Within RPA, on RPBE's structures, a (001)-oriented monoclinic Al1 Cu1 surface (space group P2/m) (sites: 1) is found to have an adsorption energy of Cl in the RPA of -0.85 eV.